First-principles data

Calculations on MnRu4Ge3 (space group I4/mmm) with r²SCAN yield a volume of 13.5 Å³ per atom. With r²SCAN, we obtain for CoIrSi (space group P4/nmm) a volume of 12.2 Å³ per atom. Calculations on Al6N2P3As (space group P3m1) (-1% biaxial strain in the (0001) plane) with LDA yield a volume of 16.6 Å³ per atom. Calculations on Ge10PbSn5 (space group P3m1) ((0001) plane strained biaxially by -2%) with PBEsol yield a volume of 26.6 Å³ per atom. With PBEsol, we obtain for BaCa3Cu2Pt6 (space group R3m) a volume of 18.3 Å³ per atom. Calculations on CrCu3 (space group Pm-3m) with PBEsol (remark: not the ground state) yield a volume of 12.2 Å³ per atom. With rev-vdW-DF2, we obtain for Mn2GeBr6 (space group P-31m) (P-31m order with 67% unlike pairs) a volume of 27.4 Å³ per atom. Calculations on Mg2CdHg2Te5 (space group C222) with PBEsol yield a volume of 34.0 Å³ per atom.